Simulation summary

Compound & Case & Functional & Remark & ΔE$_{rxn}$ (electronic) [eV] & Reaction free energy at 200 °C with each gas at 1 bar [eV] & Reaction free energy at 300 °C with each gas at 1 bar [eV] & Reaction free energy at 400 °C with each gas at 1 bar [eV] \\
\hline
the reaction ScCp3(g) + 5/2 [AlI3]2(g) + 8 H2(g) → Al3Sc(s) + 2 AlCp(g) + CpH(g) + 15 HI(g) & - & r2SCAN+rVV10//rev-vdW-DF2 & this method missed its lab check, putting depositions too far uphill & 20.66 & 15.23 & 14.22 & 13.23 \\
reaction TiCpCl3(g) + 21/2 SiH2Cl2(g) → TiSi2(s) + CpH(g) + 7 SiHCl3(g) + 3/2 SiCl2(g) + 13/2 H2(g) & - & r2SCAN+rVV10//rev-vdW-DF2 & this method missed its lab check, putting depositions too far uphill & 3.00 & 0.57 & 0.13 & -0.32 \\
reaction 1/2 [Cu(Me-amd)]2(g) → Cu(s) + CH3CHNCH3(g) + HCN(g) + 1/2 H2(g) & Me-amd: N,N'-dimethylacetamidinate & r2SCAN+rVV10//rev-vdW-DF2 & this method missed its lab check, putting depositions too far uphill & 1.47 & -0.28 & -0.60 & -0.91 \\
the reaction Rh(cod)Cp(g) + 13 (CH3)2NNH2(g) → Rh(s) + 13 CH3NCH2(g) + 13 HCN(g) + 43/2 H2(g) & cod: 1,5-cyclooctadiene & r2SCAN+rVV10//rev-vdW-DF2 & this method missed its lab check, putting depositions too far uphill & 27.61 & -2.23 & -7.13 & -12.11 \\
reaction MoF$_5$(g) + 13/2 SiH$_3$Cl(g) → MoSi$_2$(s) + 5/4 SiF$_4$(g) + 13/4 SiCl$_2$(g) + 39/4 H$_2$(g) & - & r2SCAN+rVV10//rev-vdW-DF2 & this method missed its lab check, putting depositions too far uphill & -2.50 & -6.29 & -6.98 & -7.69 \\
reaction Ni(iPr-dad)2(g) + SiH3CH3(g) → NiSi(s) + 11/3 CH3CCH(g) + 2 CH3CN(g) + 2 HCN(g) + 23/3 H2(g) & iPr-dad: 1,4-diisopropyl-1,4-diazabutadiene & RPBE//rev-vdW-DF2 & this method missed its lab check, putting depositions too far uphill & 10.84 & -0.75 & -2.75 & -4.76 \\
the reaction Mo(PF3)6(g) + 18 chd(g) → Mo(s) + 18 C6H6(g) + 6 PH3(g) + 18 HF(g) & chd: 1,3-cyclohexadiene & rev-vdW-DF2 & this method missed its lab check, putting depositions too far uphill & 8.06 & -9.55 & -12.71 & -15.90 \\
reaction Ti(N(CH3)2)2Cl2(g) + 7 AlH3(N(CH3)3)(g) → Al3Ti(s) + 2 AlH2(N(CH3)2)(g) + 2 AlH2Cl(g) + 7 N(CH3)3(g) + 13/2 H2(g) & - & rev-vdW-DF2 & this method missed its lab check, putting depositions too far uphill & 2.86 & -3.46 & -4.66 & -5.85 \\
reaction Ru(CH2CHCHCH2)(PhEt)(g) + 2 N2H4(g) → Ru(s) + PhEt(g) + 4 HCN(g) + 5 H2(g) & PhEt: ethylbenzene & optB88-vdW//rev-vdW-DF2 & this method missed its lab check, putting depositions too far uphill & 3.01 & -3.08 & -4.07 & -5.08 \\
reaction Ir(EtCp)(cod)(g) + Al(CH3)3(g) → IrAl(s) + 18/7 cyclo[C(CCH2)CHCHCHCH](g) + 51/7 H2(g) & cod: 1,5-cyclooctadiene & RPBE//rev-vdW-DF2 & this method missed its lab check, putting depositions too far uphill & 6.25 & -0.26 & -1.29 & -2.35 \\
reaction Co(Me-amd)2(g) + 4 SiH2I2(g) → CoSi2(s) + 2 CH3NC(CH3)NCH2(g) + 2 SiI4(g) + 5 H2(g) & Me-amd: N,N'-dimethylacetamidinate & r2SCAN+rVV10//rev-vdW-DF2 & this method missed its lab check, putting depositions too far uphill & 0.48 & -1.77 & -2.15 & -2.54 \\
reaction Ta(CH3O)5(g) + 2 SiH2Cl2(g) → TaSi2(s) + 5 CO(g) + 15/2 H2(g) + 4 HCl(g) & - & r2SCAN+rVV10//rev-vdW-DF2 & this method missed its lab check, putting depositions too far uphill & 14.46 & 4.30 & 2.58 & 0.86 \\
reaction 3 Rh(CH2CHCH2)(CO)2(g) + 4/3 Si3H8(g) → Rh3Si4(s) + 3 CH3CHCH2(g) + 6 CO(g) + 23/6 H2(g) & - & r2SCAN+rVV10//rev-vdW-DF2 & this method missed its lab check, putting depositions too far uphill & -4.05 & -9.16 & -10.16 & -11.16 \\
the reaction Ir(MeCp)(cod)(g) + 75/2 N2O(g) → Ir(s) + 14 CO2(g) + 75/2 N2(g) + 19/2 H2O(g) & cod: 1,5-cyclooctadiene & RPBE//rev-vdW-DF2 & this method missed its lab check, putting depositions too far uphill & -91.92 & -110.00 & -113.42 & -116.90 \\
the reaction 10/3 RuAl(s) + [RuF5]2(g) → 10/3 AlF3(s) + 16/3 Ru(s) & - & rev-vdW-DF2 & this method missed its lab check, putting depositions too far uphill & -24.64 & -23.06 & -22.75 & -22.44 \\
reaction 5 Ni(acac)2(g) + 13 Al(C2H5)3(g) → Ni5Al3(s) + 10 Al(C2H5)2(acac)(g) + 19 C2H4(g) + 19/2 H2(g) & acac: acetylacetonate & RPBE//rev-vdW-DF2 & this method missed its lab check, putting depositions too far uphill & -9.83 & -24.17 & -26.65 & -29.11 \\